| formula | symmetry | case | experimental value | method | remark | result |
|---|---|---|---|---|---|---|
| Au5Sn | R32 | - | formation enthalpy -34.8 kJ/mol (ζ′, hcp) | TPSS | doubtful: it includes the strain energy of another functional's geometry | E<sub>form</sub> -0.07 eV per atom |
| Zn<sub>3</sub>S<sub>2</sub>Se | I-4m2 | -1.5% biaxial strain in the (001) plane, other dimensions held | - | r²SCAN | - | effective mass of electrons 0.18 m_0 |
| Zr<sub>3</sub>Ge<sub>3</sub>N<sub>8</sub> | C2 | +1% biaxial strain in the (100) plane | - | B3LYP | - | calculated direct gap E<sub>g</sub>,dir 3.133 eV |
| Sn<sub>2</sub>Ge<sub>3</sub>SiN<sub>8</sub> | Cm | - | - | PET-OMAD-S (machine-learned potential) | - | Voigt–Reuss–Hill shear modulus 142.0 GPa; VRH-averaged elastic modulus E 347.8 GPa |
| MnCoPtPd | Pmmm | - | - | PBE | - | ρ<sub>calc</sub> 12.30 g cm⁻³; average nearest-neighbor distance 2.689 angstrom; cell parameter a 3.735 angstrom; lattice parameter b 3.870 angstrom; unit-cell edge length c 3.880 angstrom; Co-site bond length averaged over the 12 nearest neighbours 2.707 angstrom |
| ordered Mg<sub>0.5</sub>Zn<sub>0.5</sub>O | Cm | +4.5% uniaxial strain along [001], other dimensions held | Mg0.5Zn0.5O (alloy): band gap 4.5 eV (film) | r²SCAN | - | calculated energy band gap 2.20 eV |
| Mn<sub>2</sub>Co<sub>2</sub>N | Cmmm | +1.5% uniaxial strain along [100], other dimensions held | - | PBE | doubtful | spin polarization near the Fermi level 21.31 % |
| TiWO5 | I4mm | - | - | LDA | doubtful | ε<sub>∞</sub> (isotropic average) 5.548; orientationally averaged refractive index in the long-wavelength limit 2.355 |
| InAlO<sub>3</sub> | Pm-3m | at 4 GPa | - | LDA (VWN) | - | calculated energy band gap 0.00 eV |
| B2 AuMn | Pm-3m | - | AuMn (body-centred tetragonal, c/a < 1, P4/mmm): ordered moment 4.2 μB (for Mn) | PBEsol | not the ground state | mean density of states in a window of roughly ±0.2 eV centred on E<sub>F</sub> 0.589 states/eV per atom; ⟨v<sub>F</sub>⟩ 6.384 10⁵ m/s; spin polarization near the Fermi level -43.77 %; maximum atom-resolved spin moment 3.977 μ_B; Voigt–Reuss–Hill shear modulus 38.14 GPa; VRH-averaged elastic modulus E 104.5 GPa |
| hcp Ag | P63/mmc | -1.5% biaxial strain in the (0001) plane | - | PBE | - | mean density of states in a window of roughly ±0.2 eV centred on E<sub>F</sub> 0.287 states/eV per atom; ⟨v<sub>F</sub>⟩ 13.13 10⁵ m/s |
| BiSbTe<sub>3</sub> | C2/m | C2/m order with 56% unlike pairs | - | PBE+D3(BJ) | - | atomic volume 32.4 Å^3/atom |
| BaZnOSe | Pm | - | - | PBE | - | effective mass of electrons 0.37 m_0 |
| YNi | Pm-3m | - | - | PBE | - | mean density of states in a window of roughly ±0.2 eV centred on E<sub>F</sub> 0.665 states/eV per atom; ⟨v<sub>F</sub>⟩ 6.324 10⁵ m/s; total energy with respect to the Pnma structure 64.76 meV per atom |
| ordered WS<sub>1.5</sub>Se<sub>0.5</sub> | - | 2D sheet | - | PBEsol | doubtful | electron affinity (EA) 3.51 eV |
| YScSi<sub>2</sub>O<sub>7</sub> | C2/c | C2 order with 33% unlike pairs | - | PBE | - | E<sub>form</sub> -3.20 eV per atom |